Computed values

r²SCAN+rVV10 gives a rearranged form of amorphous Al2O3 with OH, after adsorbing 5.4 HCl per nm² (1.11 nm² cell) (remark: a rebuilt layer, which a real surface needn't reach; one patch of a glass that a learned potential made) a Q<sub>Bader</sub> (mean, before modification) of surface Al that ends up bonded to 1 added Cl of 2.58 e, a mean net atomic charge (Bader) after modification, surface Al with 1 added Cl neighbors of 2.57 e, an avg. Al-O back bond length, surface before modification, intact bonds, surface Al with 1 added Cl of 1.772 Å and an average backbond length to O after the modification for surface Al bound to 1 of the added Cl (intact backbonds only) of 1.806 Å. r²SCAN+rVV10 gives restructured a-Si<sub>3</sub>N<sub>4</sub> with NH<sub>2</sub> and NH groups after substituting F for 0.9 NH<sub>2</sub> groups per nm² (1.16 nm² cell) (remark: one patch of a glass that a learned potential made) a Q<sub>Bader</sub> (mean, before modification) of surface Si that ends up bonded to 1 added F of 3.19 e, a mean net atomic charge (Bader) after modification, surface Si with 1 added F neighbors of 3.24 e, an avg. Si-N back bond length, surface before modification, intact bonds, surface Si with 1 added F of 1.757 Å and an average backbond length to N after the modification for surface Si bound to 1 of the added F (intact backbonds only) of 1.742 Å. r²SCAN+rVV10 gives HF-adsorbed α-cristobalite SiO<sub>2</sub>(101) (3.7 molecules/nm² on a surface already bearing 4.9 F/nm²) (1.63 nm² cell) (remark: a rebuilt layer, which a real surface needn't reach) a mean Bader charge on the unmodified surface, lifted O bonded to 1 added H of -1.68 e, a mean Bader charge after the modification, lifted surface O bonded to 1 H of the added atoms of -1.46 e, an average pre-modification O–Si bond distance over the unbroken backbonds of lifted surface O coordinated to 1 added H of 1.615 Å and a final mean length of the O–Si back bonds that survive modification, for surface O lifted and bonded to 1 added H of 1.600 Å. r²SCAN+rVV10 gives AlN(10-10), with one OH on each top Al and one H on each top N, after adsorbing 2.2 HF per nm² (0.93 nm² cell) (remark: a rebuilt layer, which a real surface needn't reach; the starting surface has a lower form) a Q<sub>Bader</sub> (mean, before modification) of surface Al that ends up bonded to 1 added F of 2.52 e, a mean net atomic charge (Bader) after modification, surface Al with 1 added F neighbors of 2.54 e, an avg. Al-N back bond length, surface before modification, intact bonds, surface Al with 1 added F of 1.893 Å and an average backbond length to N after the modification for surface Al bound to 1 of the added F (intact backbonds only) of 1.957 Å. r²SCAN+rVV10 predicts that a reorganized amorphous InGaZnO<sub>4</sub> surface with OH termination after HF adsorption to a coverage of 3.4 nm⁻² (1.16 nm² cell) (remark: a rebuilt layer, which a real surface needn't reach; one patch of a glass that a learned potential made) has a Q<sub>Bader</sub> (mean, before modification) of surface Ga that ends up bonded to 1 added F of 1.93 e, a mean net atomic charge (Bader) after modification, surface Ga with 1 added F neighbors of 1.98 e, an avg. Ga-O back bond length, surface before modification, intact bonds, surface Ga with 1 added F of 1.859 Å and an average backbond length to O after the modification for surface Ga bound to 1 of the added F (intact backbonds only) of 1.923 Å. r²SCAN+rVV10 predicts that hydroxylated monoclinic HfO2(-111), with 2.3 terminal OH and 2.3 bridging OH per nm², after replacing 1.5 OH per nm² by Cl (1.31 nm² cell) has a Q<sub>Bader</sub> (mean, before modification) of surface Hf that ends up bonded to 1 added Cl of 2.72 e, a mean net atomic charge (Bader) after modification, surface Hf with 1 added Cl neighbors of 2.69 e, an avg. Hf-O back bond length, surface before modification, intact bonds, surface Hf with 1 added Cl of 2.174 Å and an average backbond length to O after the modification for surface Hf bound to 1 of the added Cl (intact backbonds only) of 2.147 Å. r²SCAN+rVV10 gives a rutile-type TiO<sub>2</sub>(110) slab with 0.9 HBr per nm² adsorbed on its originally bare surface (1.15 nm² cell) (remark: sensitive to the slab's thickness) a Q<sub>Bader</sub> (mean, before modification) of surface Ti that ends up bonded to 1 added Br of 2.33 e, a mean net atomic charge (Bader) after modification, surface Ti with 1 added Br neighbors of 2.29 e, an avg. Ti-O back bond length, surface before modification, intact bonds, surface Ti with 1 added Br of 1.911 Å and an average backbond length to O after the modification for surface Ti bound to 1 of the added Br (intact backbonds only) of 1.993 Å.